r²SCAN ΔSCF on r²SCAN+rVV10 geometries gives a surface Si atom (bonded to 3 O, and to O of the adsorbate; 0.9 Å below the adsorbate-free surface's top heavy atom) beside reacted H2O (split into OH (on Si) and H (on O)) on SiO2 (amorphous, dried, strained and exposed Si, free OH: 1.4/nm²) (at a coverage of 0.69/nm²) (remark: its lab check passed, but had no case like this; one small patch, and a learned potential made the glass; the surface is metastable, as it has a lower form; other products may be lower) a Si 2p3/2 core ionization energy (relative to the vacuum level of the surface with no adsorbate, calibrated using one experimental peak) of 109.00 eV, a ΔBE(Si 2p3/2) vs. the substrate peak of 0.19 eV, a Si 2p3/2 initial-state shift vs. the substrate line of 0.00 eV and a final-state component of the Si 2p3/2 CLS (referenced to the substrate line) of 0.19 eV.
HSE06 ΔSCF on r²SCAN+rVV10 geometries gives a Si atom (in Cl2HSi; bonded to H and 2 Cl, and to O of the surface) of reacted SiHCl3 (split into Cl2H2OSi (with OH from the slab, with no bond to the surface) and Cl (on Si)) on Si(100)-(2×1):H,OH with one of each on every dimer and all OH along the same edge of the row (at a coverage of 0.85/nm²) (remark: its lab check passed, but had no case like this; other products may be lower) a Si 2p3/2 core ionization energy (relative to the vacuum level of the surface with no adsorbate, calibrated using one experimental peak) of 107.45 eV and a ΔBE(Si 2p3/2) vs. the substrate peak of 3.77 eV.
r²SCAN ΔSCF on r²SCAN+rVV10 geometries predicts that a surface Si atom (bonded to 3 Co and 3 Si, and to O of the adsorbate; 0.1 Å below the adsorbate-free surface's top heavy atom) beside reacted HCOOH (split into OH (on Si) and CHO (on Co and Si)) on uncovered (111) face of CoSi2 with a terminal silicon–cobalt–silicon trilayer (at a coverage of 0.91/nm²) (remark: its lab check passed, but had no case like this; other products may be lower) has an EB(Si 2p3/2) (EF = 0, calibrated to one experimental line) of 99.72 eV, a ΔBE(Si 2p3/2) vs. the substrate peak of 0.33 eV, a Si 2p3/2 initial-state shift vs. the substrate line of 0.28 eV and a final-state component of the Si 2p3/2 CLS (referenced to the substrate line) of 0.05 eV.